Computed values

Calculations on the complex formed by a vacancy on the zinc sublattice and hydrogen at an interstitial site in InGaZnO4 (IGZO) (space group P2/m) (ordered cations, spin moment of 1 μB in the +2 charge state and 0 μB in the +1 charge state) with r²SCAN + one-dimensional multiphonon theory with HSE06 coupling (remark: one charge would lose its carrier to a band; other routes probably dominate; depends on where the coupling is taken; such values missed their lab check badly, and real capture can be far faster) yield a direct multiphonon capture cross-section at 300 K (electron capture at charge +2) of 1.3e-18 cm².

Calculations on selenium incorporated on the oxygen sublattice in monoclinic hafnium oxide (space group P21/c) (oxygen site having 3 hafnium neighbours, mean distance 2.08 Å, excess of spin-up over spin-down worth 1 μB at charge +1 and 0 μB at charge 0) with HSE06 + one-dimensional multiphonon theory (remark: it has rearranged away from the named sites; one charge is never the lowest (negative U); other routes probably dominate; such values missed their lab check badly, and real capture can be far faster) yield a direct multiphonon capture cross-section at 300 K (electron capture at charge +1) of 1.9e-24 cm², a direct multiphonon capture cross-section at 450 K (electron capture at charge +1) of 1.7e-22 cm² and a direct multiphonon capture coefficient at 300 K (electron capture at charge +1) of 1.8e-17 cm³/s.

Calculations on a nitrogen antisite on the gallium site in wurtzite gallium nitride (M_tot = 0 μ_B at q = +2, M_tot = 1 μ_B at q = +1, metastable state at q = +1) with HSE06 + one-dimensional multiphonon theory (remark: other routes probably dominate; such values missed their lab check badly, and real capture can be far faster) yield a direct multiphonon capture cross-section at 300 K (electron capture at charge +2) of 1.8e-19 cm², a direct multiphonon capture cross-section at 150 K (electron capture at charge +2) of 3.8e-20 cm², a direct multiphonon capture cross-section at 450 K (electron capture at charge +2) of 9.9e-19 cm², a direct multiphonon capture coefficient at 300 K (electron capture at charge +2) of 4.8e-12 cm³/s and an activation energy of the capture cross-section near 300 K (electron capture at charge +2) of 0.09 eV.

With DD-r²SCAN + one-dimensional multiphonon theory with HSE06 coupling, we obtain for interstitial H in HfZrO4 (space group Pc) (net spin 0 μB at charge +1 and 1 μB at charge 0) (remark: one charge is never the lowest (negative U); from an extrapolated curve; near or past the s-wave limit, so it only shows fast capture; such values missed their lab check badly, and real capture can be far faster) a direct multiphonon capture cross-section at 300 K (electron capture at charge +1) of 1.5e-13 cm².

Calculations on Au on Si's site next to Te on Si's site in diamond cubic Si (space group Fd-3m) (net spin 2 μB at charge +1 and 1 μB at charge 0) with HISS + one-dimensional multiphonon theory with HSE06 coupling (remark: the spin is unsure; from an extrapolated curve; other routes probably dominate; such values missed their lab check badly, and real capture can be far faster) yield a direct multiphonon capture cross-section at 300 K (electron capture at charge +1) of 7.7e-24 cm².

With r²SCAN + one-dimensional multiphonon theory with HSE06 coupling, we obtain for the complex formed by arsenic incorporated on the silicon sublattice and hydrogen at an interstitial site in quartz (silica) (space group P3221) (M_tot = 1 μ_B at q = -1, M_tot = 0 μ_B at q = -2, metastable state at q = -1) (remark: one charge is never the lowest (negative U); the pair isn't bound at some charges; the repulsion is overstated; depends on where the coupling is taken; such values missed their lab check badly, and real capture can be far faster) a direct multiphonon capture cross-section at 300 K (electron capture at charge -1) of 8.2e-23 cm².

With DD-r²SCAN + one-dimensional multiphonon theory with HSE06 coupling, we obtain for phosphorus incorporated on the nitrogen sublattice in beta-silicon nitride (space group P63/m) (nitrogen site having 3 silicon neighbours, mean distance 1.73 Å, excess of spin-up over spin-down worth 0 μB at charge +2 and 1 μB at charge +1) (remark: one charge is never the lowest (negative U); such values missed their lab check badly, and real capture can be far faster) a direct multiphonon capture cross-section at 300 K (hole capture at charge +1) of 1.4e-18 cm².

Calculations on hydrogen at an interstitial site in diamond-cubic germanium (space group Fd-3m) (M_tot = 1 μ_B at q = 0, M_tot = 0 μ_B at q = -1, metastable state at q = 0) with HISS + one-dimensional multiphonon theory with HSE06 coupling (remark: one charge is never the lowest (negative U); from an extrapolated curve; other routes probably dominate; such values missed their lab check badly, and real capture can be far faster) yield a direct multiphonon capture cross-section at 300 K (electron capture at charge 0) of 1e-19 cm².

With DD-r²SCAN + one-dimensional multiphonon theory with HSE06 coupling, we obtain for selenium incorporated on the silicon sublattice in zinc-blende SiGe (space group F-43m) (alloy with ordered site occupancy, spin-only moment 1 μ_B at charge state +1, 0 μ_B at charge state 0) (remark: from an extrapolated curve; other routes probably dominate; such values missed their lab check badly, and real capture can be far faster) a direct multiphonon capture cross-section at 300 K (electron capture at charge +1) of 9.6e-21 cm².

Calculations on silver incorporated on the silicon sublattice in 4H-silicon carbide (Si(h) site, total magnetization 1 μ_B (q = -2) and 0 μ_B (q = -3), metastable structure at q = -3) with HSE06 + one-dimensional multiphonon theory (remark: such values missed their lab check badly, and real capture can be far faster) yield a direct multiphonon capture cross-section at 300 K (electron capture at charge -2) of 4.9e-20 cm², a direct multiphonon capture cross-section at 150 K (electron capture at charge -2) of 3.8e-21 cm², a direct multiphonon capture cross-section at 450 K (electron capture at charge -2) of 1.8e-19 cm², a direct multiphonon capture coefficient at 300 K (electron capture at charge -2) of 9.7e-13 cm³/s and an activation energy of the capture cross-section near 300 K (electron capture at charge -2) of 0.09 eV.

Calculations on carbon incorporated on the oxygen sublattice in beta-gallium oxide (oxygen site having 3 gallium neighbours, mean distance 1.87 Å, excess of spin-up over spin-down worth 0 μB at charge 0 and 1 μB at charge -1) with DD-r²SCAN + one-dimensional multiphonon theory with HSE06 coupling (remark: one vibration describes it poorly; from an extrapolated curve; other routes probably dominate; such values missed their lab check badly, and real capture can be far faster) yield a direct multiphonon capture cross-section at 300 K (electron capture at charge 0) of 8.5e-23 cm².

Calculations on sulfur incorporated on the oxygen sublattice in baddeleyite (zirconia) (at the O site with 3 Zr neighbors (average distance 2.09 Å), spin moment 0 μB in the +6 charge state and 1 μB in the +5 charge state, with the +5 charge state in a metastable structure) with HSE06 + one-dimensional multiphonon theory (remark: it has rearranged away from the named sites; one charge is never the lowest (negative U); an unsure charge correction; from an extrapolated curve; near or past the s-wave limit, so it only shows fast capture; such values missed their lab check badly, and real capture can be far faster) yield a direct multiphonon capture cross-section at 300 K (electron capture at charge +6) of 1.1e-13 cm², a direct multiphonon capture cross-section at 150 K (electron capture at charge +6) of 1.7e-13 cm², a direct multiphonon capture cross-section at 450 K (electron capture at charge +6) of 9.9e-14 cm², a direct multiphonon capture coefficient at 300 K (electron capture at charge +6) of 7.4e-07 cm³/s and an activation energy of the capture cross-section near 300 K (electron capture at charge +6) of -0.01 eV.